{"compound": "α-gallium(III) nitride", "system": "nearest-neighbor V_N–Sc_Ga pair, ground-state structure at each charge state q", "method": "DD-r2SCAN", "remark": "the spin is unsure; not checked against measurements", "transition level above valence band (0/-1) [eV]": 3.32, "pressure coefficient of the transition level's height above the valence band (0/-1) [meV/GPa]": 7, "pressure coefficient of the transition level's depth below the conduction band (0/-1) [meV/GPa]": 31}
{"compound": "solid C4ClF10Sb (SMILES FC(F)(F)[C](F)(F)[Sb]([Cl])[C](F)(F)C(F)(F)F)", "system": "molecular solid crystallizing in P21/c, primitive cell containing 4 formula units", "method": "rev-vdW-DF2", "remark": "the crystal's bond lengths may be wrong, to judge by measurements", "mean Sb-Cl bond length [Å]": 2.481, "mean Sb-C bond length [Å]": 2.302, "shortest intermolecular Sb-Cl contact [Å]": 2.97, "shortest intermolecular Sb-F contact [Å]": 3.22, "shortest intermolecular F-F contact [Å]": 2.71}
{"compound": "otherwise hydrogen-terminated Si(110) surface", "system": "band of the bend of OH bonded to Si (mixed with the Si-O stretch of OH bonded to Si; motion of the slab's own bonds; one mode per cell) at the reacting site after the step H2O(g) → OH* + H* (at two bonded surface atoms (bare Si and bare Si)), cell area 1.3 nm²", "method": "r2SCAN+rVV10", "remark": "not checked against measurements; the product may have lower forms", "infrared intensity (per cell, field normal to the surface) [km/mol]": 4.6}
{"compound": "lone Ti adatom at a square-microfaceted A step on Ag(111)", "method": "transition-state theory on PBEsol with r2SCAN+rVV10's prefactor", "remark": "the same calculation in r2SCAN+rVV10 missed its lab check on barriers; the adatom is metastable, as it's lower once it enters or rearranges the surface; the prefactor is assumed, and may be tenfold off", "rate per path of descending the step by exchange (25 °C) [s⁻¹]": 1.2e+09, "rate per path of descending the step by exchange (100 °C) [s⁻¹]": 5.3e+09, "rate per path of descending the step by exchange (250 °C) [s⁻¹]": 2.8e+10, "rate per path of descending the step by exchange (400 °C) [s⁻¹]": 7.1e+10}
{"compound": "aqueous-phase scission of the silicon–oxygen bond in SiF3-OSi(OH)3 (a molecular model for SiO2) by H3PO4", "system": "6 extra explicit H2O, [etchant] = 1 M, associative pathway", "method": "LC-ωPBE-D3(BJ)/SMD//B3LYP-D4", "remark": "this method missed its lab check; a lower path may exist", "Gibbs energy barrier at 25 °C (largest rise from the reactants or any minimum reached first) [kJ/mol]": 39.5, "log10 of the Eyring rate per bond in s⁻¹ (25 °C, 1 mol/L of etchant)": 5.9}
{"compound": "bare Ir(111)", "system": "ordered monolayer of the sulfonic acid C6H6O3S (R-SO3H → RSO3* + ½ H2, R = phenyl)", "method": "optB88-vdW on rev-vdW-DF2 geometries", "remark": "this kind of calculation missed its lab check", "packing density with the lowest energy per molecule (out of 3.93, 4.49 and 5.24) [molecules/nm²]": 5.24}
{"compound": "cassiterite (stannic oxide)", "system": "nearest-neighbor Al_Sn–Al_Sn pair, charge 0, spin 1, about C1 symmetry, nucleus: Al with 6 O at 1.84 to 2.12 Å, part of the defect, 2.12 Å from the atom with the most spin", "method": "r2SCAN on HSE06 geometries", "net spin on the atom (in its Voronoi cell) [electrons]": -0.015}
{"compound": "the reaction Ta(CH3O)4* → Ta(CH3O)3* + CH3O* on N-terminated ε-TaN(10-11)", "method": "r2SCAN+rVV10//rev-vdW-DF2", "remark": "this method puts whole depositions too far uphill", "reaction energy (each species adsorbed separately) [eV]": -0.20}
{"compound": "BP", "space_group": "F-43m", "system": "in tension along [111], other stresses relaxed", "method": "DFT-r2SCAN", "remark": "on a k-mesh that may miss the band edges", "theoretical band gap (at 0% tensile strain) [eV]": 1.41, "theoretical band gap (at 1% tensile strain) [eV]": 1.39, "theoretical band gap (at 2.5% tensile strain) [eV]": 1.35, "theoretical band gap (at 5% tensile strain) [eV]": 1.25, "theoretical band gap (at 7.5% tensile strain) [eV]": 1.15, "theoretical band gap (at 10% tensile strain) [eV]": 1.09}
{"compound": "NbB2", "space_group": "P6/mmm", "system": "Ge migration by the interstitial mechanism", "method": "DFT-r2SCAN", "remark": "not checked against measurements; the ideal crystal is unstable in this method; a lower path may be missing", "migration barrier (within the (001) plane) [eV]": 3.44, "upper bound on the migration barrier (in all three dimensions) [eV]": 3.81, "solution energy at the highest saddle (against bulk Ge) [eV]": 12.82, "migration barrier as a true interstitial, never resting on a host atom's site [eV]": 0.51}
{"compound": "gas-phase ion-pair formation e⁻ + BCl3(PMe3) → BCl2(PMe3)⁺ + Cl⁻ + e⁻", "method": "CCSD(T)//ωB97X-D3(BJ)", "remark": "not checked against measurements", "thermochemical threshold energy at 0 K [eV]": 6.50}
{"compound": "a free-standing (110) film of 6 cation layers cut from rutile (P42/mnm) TiO2", "system": "2×1 cell, bare, doped with 1 Al for Ti and 1 F for O per 38 Å² cell, dopants in the second cation layer", "method": "one-shot HSE06 on r2SCAN+rVV10 orbitals and geometries", "remark": "not checked against measurements; one-shot gaps come out too wide in this compound; the k-mesh can miss a band edge", "electron affinity (face near the dopants) [eV]": 4.28, "electron affinity (far face) [eV]": 4.38, "theoretical band gap (counting any surface states) [eV]": 3.88}
{"compound": "pristine AlN (10-10) facet", "system": "F atom (bonded to Al of the surface) of reacted hexafluoroacetylacetone (enol) (split into C5H2F5O2 (on Al and N) and F (on Al)), adsorbed at a surface density of 1.08 × 10¹⁴ per cm²", "method": "r2SCAN+rVV10", "remark": "other products may be lower", "bond length F-Al (to the surface) [Å]": 1.68, "height above the adsorbate-free surface's top heavy atom [Å]": 1.7}
{"compound": "trigonal Nb2N (niobium subnitride)", "space_group": "P-31m", "system": "point defect Pt_i", "method": "optB86b-vdW on r2SCAN geometries", "remark": "not checked against measurements; a lower, disordered structure isn't counted", "solution energy (against bulk Pt) [eV]": 5.47}
{"compound": "bare (110)-oriented Mo", "system": "band of the symmetric Mo-Cl stretch of Cl bonded to three Mo (mixed with the symmetric W-Cl stretch of Cl bonded to Mo and W; one mode per cell) at the reacting site before the step WCl4* → WCl3* + Cl* (earlier: WCl5 dissociates at its bond to Cl), cell area 1.1 nm²", "method": "r2SCAN+rVV10", "remark": "not checked against measurements", "infrared intensity (per cell, field normal to the surface) [km/mol]": 3.2}
{"compound": "H split-off from the Ru(C6H6)(chd) adsorbate, leaving Ru(cyclo[CCHCHCHCHCH])(chd)* and H*, on Ru(0001) precoated with 7.5 CO per square nanometre", "system": "1.59 nm² cell, chd: 1,3-cyclohexadiene", "method": "harmonic transition-state theory on r2SCAN+rVV10//rev-vdW-DF2", "remark": "the same calculation in rev-vdW-DF2 missed its lab check on clean surfaces' barriers; an adsorbate's ring lies on the surface, and has nearly left its metal", "log10 of the backward rate constant in s⁻¹ (300 °C, per site at unit coverages)": -9.5}
{"compound": "elementary step SiH2OC(CH3)(CHC(CH3)(O))* → acac* + SiH2* over the Co/Si-terminated CoSi2(110) slab", "system": "acac: acetylacetonate", "method": "rev-vdW-DF2", "remark": "this method missed its lab check", "activation barrier from the adsorbed reactant [eV]": 0.91}
{"compound": "(-111) facet of HfF4", "system": "top Hf atom (originally bonded to 6 F) carrying 4 C2H5 (the surface has 4 F fewer), 1.78 nm² surface cell", "method": "r2SCAN+rVV10", "Bader charge of the Hf atom [e]": 2.37, "total Bader charge of the ligands [e]": -1.95, "outward displacement of the Hf atom [Å]": 0.45, "length of the Hf atom's shortest bond to the surface [Å]": 2.28, "number of the Hf atom's remaining bonds to the surface": 3}
{"compound": "amorphous In-Ga-O with In:Ga = 3:1", "system": "In atom (neighbours O at 2.03, 2.05, 2.15 and 2.21 Å; nearest metal Ga at 3.12 Å; 2.26 Å from the defect) at an O vacancy (charge +1; the missing O was bonded to 2 In and 1 Ga; nearest metals Ga at 1.7 Å, In at 2.3 Å, In at 2.4 Å, In at 3.1 Å and Ga at 3.5 Å)", "method": "HSE06 on r2SCAN geometries", "remark": "a learned potential made the glass; this form is never the stable one in HSE06", "net s spin on the atom (in its PAW sphere) [electrons]": 0.002, "net p spin on the atom (in its PAW sphere) [electrons]": 0.004, "net d spin on the atom (in its PAW sphere) [electrons]": 0.008}
{"compound": "NH2/NH-terminated β-Si3N4(0001) (6.0 NH2/nm², 6.0 NH/nm²)", "system": "etch step (*N)SnF3 + HCl(g) → *NH + SnClF3(g) (HCl breaking the last Sn-N back bond; once the site has reacted with 2 HF; Sn in place of the reacting Si atom; the site also has a dative bond to *NH; the site also has a dative bond to *NH2), 1.50 nm² surface cell", "method": "HSE06-D3(BJ)//r2SCAN+rVV10 with a ωB97M-V cluster correction", "remark": "r2SCAN+rVV10 missed its lab check on barriers; a higher saddle may lie on the way; a proton is already shared or passed in the adsorbed state; the saddle covers only a later part of the step", "activation barrier (from the adsorbed state) [eV]": 1.32}
{"compound": "m-zirconium oxide", "system": "point defect Ni_Zr, charge -2, spin 1, about C1 symmetry, nucleus: Ni with 5 O at 1.98 to 2.27 Å, part of the defect and with the most spin", "method": "DD-PBE0 on HSE06 geometries", "remark": "transition-metal guests' couplings missed their lab check; much of the isotropic part may be the PAW potential's error; the orbital term is left out, and may be large", "isotropic ⁶¹Ni hyperfine coupling a [MHz]": 70.5}
{"compound": "Si(NH2)2F-N(SiH3)2 + HO2⁻ (O-O intact) in aqueous solution, Si-N bond cleavage (silicon nitride cluster model)", "system": "3 extra explicit H2O, [etchant] = 1 M, associative pathway", "method": "ωB97M-V/SMD//B3LYP-D4", "remark": "this method missed its lab check", "electronic energy of the reactant complex relative to the separated reactants [kJ/mol]": -36.7, "electronic energy of the first transition state relative to the separated reactants (Si-O forms and H transfer) [kJ/mol]": -28.5, "electronic energy of the first intermediate relative to the separated reactants (adduct) [kJ/mol]": -94.0, "electronic energy of the second transition state relative to the separated reactants (H transfer) [kJ/mol]": -72.7, "electronic energy of the second intermediate relative to the separated reactants (adduct) [kJ/mol]": -91.0, "electronic energy of the third transition state relative to the separated reactants (Si-O forms and 2 H transfers) [kJ/mol]": -41.5}
{"compound": "W substituting for Al at the Σ5 (210)[001] symmetric tilt grain boundary in CsCl-type RuAl", "system": "one solute atom per 1.19 nm²", "method": "RPBE", "remark": "not checked against measurements", "Rice-Wang change in the work of separation per solute atom (negative if embrittling) (solute at its most stable site on either fracture surface) [eV]": 0.05}
{"compound": "amorphous In-Ga-O with In:Ga = 2:1", "system": "O atom (bonded to 3 In; to 3 In and 1 Ga without the defect; 3.33 Å from the defect) at an O vacancy holding one H (charge -1; as H on metal; the missing O was bonded to 2 In and 1 Ga; nearest metals In at 1.9 Å, In at 2.0 Å, Ga at 2.8 Å, In at 3.4 Å and In at 3.4 Å)", "method": "DFT-r2SCAN", "remark": "such values missed their lab check; a learned potential made the glass; it may ionize in a larger cell; metals trap two of the electrons, and in HSE06 such forms are almost never as stable as charge +1; includes a lasting rearrangement of the glass", "quadrupole coupling C_Q of ¹⁷O [MHz]": 4.96, "field-gradient asymmetry η": 0.81}
{"compound": "h-boron nitride", "system": "point defect Be_B, overall spin moment 1 μB when the defect charge is 0, 0 μB when it is -1", "method": "DFT-r2SCAN", "remark": "such values missed their lab check", "emission width at 0 K (electron capture at charge 0) [eV]": 0.37}
{"compound": "isolated slab with 6 metal-atom layers built from bulk ferroelectric Pca21 Hf0.5Zr0.5O2 in the (100) orientation", "system": "P along c, Hf and Zr in alternate planes, 1×2 periodicity, bare slab, doping 2 In_Hf and 1 V_O per 51 Å², dopant sites in the second cation plane from the face with the lower vacuum level before doping", "method": "PBEsol on r2SCAN+rVV10 geometries", "remark": "not checked against measurements", "solution energy (taking up bixbyite In2O3 and giving off monoclinic HfO2) [eV per In]": 0.625, "change on doping in the vacuum-level step (face with the higher vacuum level before doping minus face with the lower vacuum level before doping) [eV]": -0.16}
{"compound": "Hf(NMe2)4 adsorbed on a free monolayer of MoSe2", "system": "molecularly adsorbed at 0.66 per nm²", "method": "r2SCAN+rVV10", "deformation energy of the surface [eV]": 0.00, "deformation energy of the adsorbate [eV]": 0.12, "interaction energy of the deformed adsorbate and surface [eV]": -0.83, "nonlocal dispersion term of the adsorption energy [eV]": -0.64}
{"compound": "single Pt adatom on a MoTe2 monolayer", "method": "r2SCAN+rVV10", "distance to the nearest Te atom (at the easiest hop's saddle) [Å]": 2.49, "height above the clean surface's outermost atom (at the easiest hop's saddle) [Å]": 1.70, "Bader charge (at the easiest hop's saddle) [e]": -0.38, "magnitude of its Hirshfeld spin moment (at the easiest hop's saddle) [μB]": 0.00}
{"compound": "gaseous MoCl4(NCMe)", "system": "name: (acetonitrile)tetrachloromolybdenum", "method": "binary-encounter-Bethe (BEB) theory on G0W0 levels//ωB97X-D3(BJ)", "remark": "not checked against measurements", "total electron-impact ionization cross section at 70 eV [Å²]": 26.1, "total electron-impact ionization cross section at 100 eV [Å²]": 25.1, "total electron-impact ionization cross section at 200 eV [Å²]": 19.5, "total electron-impact ionization cross section at 500 eV [Å²]": 11.3, "total electron-impact ionization cross section at 1000 eV [Å²]": 6.80}
{"compound": "dissociation of adsorbed SiF2N(CH3)2 into SiFN(CH3)2* and F* on Si-terminated Mo5Si3(110)", "method": "harmonic transition-state theory on RPBE//rev-vdW-DF2", "log10 of the forward rate constant in s⁻¹ (200 °C)": 9.1, "log10 of the forward rate constant in s⁻¹ (300 °C)": 10.0, "log10 of the forward rate constant in s⁻¹ (400 °C)": 10.7, "log10 of the backward rate constant in s⁻¹ (300 °C, per site at unit coverages)": 9.1}
{"compound": "Al3Hf", "space_group": "I4/mmm", "system": "free-standing 0.45 nm thick (101) film, D022 structure, 5 atomic layers, both faces Al-terminated and cut 0.90 Å above the next Al layer, 300 K, current along [1-1-1]", "method": "RPBE on rescaled r2SCAN geometries", "remark": "not checked against measurements", "ballistic conductance per width (Fermi level shifted by -0.2 eV) [G₀/nm]": 2.95, "ballistic conductance per width (Fermi level shifted by -0.1 eV) [G₀/nm]": 2.99, "ballistic conductance per width (Fermi level shifted by +0.1 eV) [G₀/nm]": 5.30, "ballistic conductance per width (Fermi level shifted by +0.2 eV) [G₀/nm]": 5.69}
{"compound": "cubic SiC (carborundum)", "space_group": "F-43m", "system": "tensile axis ∥ [221], all other σ_ij = 0", "method": "DFT-r2SCAN", "transverse strain (along [1-10], at 1% tensile strain) [%]": 0.0, "transverse strain (along [1-10], at 2.5% tensile strain) [%]": 0.1, "transverse strain (along [1-10], at 5% tensile strain) [%]": 0.1, "transverse strain (along [1-10], at 7.5% tensile strain) [%]": 0.2, "transverse strain (along [1-10], at 10% tensile strain) [%]": 0.3, "transverse strain (along [1-10], at 12.5% tensile strain) [%]": 0.4}